DFT results

SrCa2S3 (P-3m1, no. 164) by r2SCAN => stiffness matrix element C11 108 GPa, stiffness matrix element C12 29.7 GPa, stiffness matrix element C13 36.2 GPa, stiffness matrix element C33 103 GPa, stiffness matrix element C44 46.8 GPa, stiffness matrix element C14 9.5 GPa
La2Rh4Sb3Te (P-4m2, no. 115) by r2SCAN => NN Rh–Sb separation 2.60 angstrom, NN Rh–Te separation 2.61 angstrom, NN La–Rh separation 3.42 angstrom
TiSb(PO4)3 (R3c, no. 161) by r2SCAN => bulk modulus of elasticity 76.2 GPa
RuTa3S6 (P6322, no. 182) by HSE06 => calculated E_gap with SO coupling 0.00 eV
La2(SO4)3 (C2/c, no. 15) by r2SCAN => shear modulus G 26.8 GPa, modulus of elasticity in tension 68.8 GPa, Poisson's coefficient ν 0.29, volumetric mass density 3.74 g/cm^3, bulk modulus of elasticity 51.6 GPa, universal elastic anisotropy (AU) 1.1; vs lab value: density = 3.6 g/cm³ (given as specific gravity)
CrAsTe (Pca21, no. 29) by r2SCAN => NN Cr–As separation 2.56 angstrom, NN As–Te separation 2.62 angstrom
LaNpN3 (Pnma, no. 62) by HSE06 => calculated electronic band gap 2.08 eV
Cs3In3(PO4)4 (C2/c) by r2SCAN => shear modulus G 28.3 GPa, modulus of elasticity in tension 73.2 GPa, Poisson's coefficient ν 0.29, volumetric mass density 4.48 g/cm^3, bulk modulus of elasticity 58.1 GPa, universal elastic anisotropy (AU) 0.42
NbVPd (P-1, no. 2) by r2SCAN => ρλ figure of merit along the worst transport axis 13.9 ×10⁻¹⁶ Ω m²
Li2LaNpF8 (I-4) by r2SCAN shifted to the HSE06 gap => direct-transition absorption onset at α = 1 × 10⁴ cm⁻¹ 4.18 eV, calculated optical absorption onset relative to Eg 0.10 eV, direct-transition absorption onset at α = 10 × 10⁴ cm⁻¹ 6.00 eV, direct absorption coefficient at 589 nm 0.00 per μm, ideal solar cell efficiency for a 0.5 μm thick absorber with direct absorption only 0.0 %
Cu2AgZn3 (P4/mmm, no. 123) by r2SCAN => real part of the dielectric function at 633 nm -14, absorptive part ε2 of the complex permittivity for 633 nm light 1.8
Pt2CuSn (I4/mmm, no. 139) by r2SCAN => NN Pt–Cu separation 2.78 angstrom, NN Pt–Sn separation 2.78 angstrom
TlCl4 (C2/m, no. 12) by r2SCAN+rVV10 shifted to the HSE06 gap => direct-transition absorption onset at α = 1 × 10⁴ cm⁻¹ 3.18 eV, calculated optical absorption onset relative to Eg 0.19 eV, direct-transition absorption onset at α = 10 × 10⁴ cm⁻¹ 3.37 eV, direct absorption coefficient at 589 nm 0.00 per μm, ideal solar cell efficiency for a 0.5 μm thick absorber with direct absorption only 1.9 %
NaSrFeH6 (F-43m, no. 216) by r2SCAN => enthalpy of formation -0.35 eV atom⁻¹
Ti5Ir3 (P4/mmm) by r2SCAN => average imaginary part of the interband relative permittivity (800–2500 nm) 41
CaYSi2 (Cmcm) by r2SCAN => plasma frequency 1.41 eV, r.m.s. Fermi speed 2.87 ×10⁵ m/s, resistivity–mean free path product (ρλ) 87.5 ×10⁻¹⁶ Ω m², smallest principal plasma frequency 0.74 eV, ħω_p (max) 1.72 eV, resistivity scaling figure of merit ρλ for the best axis 58.8 ×10⁻¹⁶ Ω m²
CaMg4Sn2 (P42/mnm) by r2SCAN => shear modulus G 23.3 GPa, modulus of elasticity in tension 59.4 GPa, Poisson's coefficient ν 0.27, volumetric mass density 3.51 g/cm^3, bulk modulus of elasticity 43.2 GPa, universal elastic anisotropy (AU) 0.36
Sn2TeAt2 (R-3m, no. 166) by r2SCAN+rVV10 => m* of holes parallel to the (001) plane 0.19 m_e, effective mass of holes in the c direction 0.32 m_e
Co3CrS4 (P-43m, no. 215) by r2SCAN => mean Co spin magnetic moment including the spin polarization it induces 2.17 Bohr magnetons, mean Cr spin magnetic moment including the spin polarization it induces 1.93 Bohr magnetons
Ba2YPaO6 (C2/m, no. 12) by r2SCAN => effective hole mass along a direction tilted 7° from the normal to the b–c plane 0.95 m_e, hole effective mass mh* at 7° from [001] 2.5 m_e, effective hole mass parallel to b 2.6 m_e
C15H15Cl2N5OPd (P-1, no. 2) by r2SCAN+rVV10 => volume per atom 10.6 Å³/atom
PdAg2Zn5 (I4/mmm, no. 139) by r2SCAN => D(EF) 0.26 per eV per atom
Cr2GeO4F2 (Pnma, no. 62) by r2SCAN+U => shear modulus G 74.0 GPa, modulus of elasticity in tension 185 GPa, Poisson's coefficient ν 0.25, volumetric mass density 4.68 g/cm^3, bulk modulus of elasticity 122 GPa, universal elastic anisotropy (AU) 0.27
Sr2VMoO6 (P4/mmm) by HSE06 => largest unsigned sphere-projected magnetic moment among molybdenum sites 0.84 Bohr magnetons, largest unsigned sphere-projected magnetic moment among vanadium sites 0.82 Bohr magnetons
SrCa2GeN (P4/mmm, no. 123) by r2SCAN => ⟨V_Bader⟩(Sr) 19.5 Å3, ⟨V_Bader⟩(Ca) 15.1 Å3, ⟨V_Bader⟩(Ge) 49.5 Å3, ⟨V_Bader⟩(N) 20.0 Å3
ScGeSbO6 (P42nm, no. 102) by r2SCAN => bulk elastic modulus 215 GPa
LaY2MgN (P4/mmm, no. 123) by r2SCAN => σ_abs/V for a small spherical nanoparticle in water at λ = 400–700 nm 22 μm²/μm³, σ_abs/V for a small spherical nanoparticle in water at λ = 700–1350 nm 7.5 μm²/μm³
YRhCu (Cmcm, no. 63) by r2SCAN => Y 4d projected DOS at the Fermi level (states/eV per Y atom) 0.48, Rh 4d projected DOS at the Fermi level (states/eV per Rh atom) 0.31, Cu 3d projected DOS at the Fermi level (states/eV per Cu atom) 0.12
HfAgAu (P4/mmm, no. 123) by r2SCAN => calculated E_gap with SO coupling 0.00 eV
Cu4GeP10 (R3m, no. 160) by r2SCAN => electron band mass 0.23 m_e
CoRhSe4 (P21/c, no. 14) by r2SCAN => μ_0M_s 0.21 T, spin polarisation at the Fermi level 13 %
Y2Ru2Zn2C (C2/m, no. 12) by r2SCAN => volume per atom 17.3 Å³/atom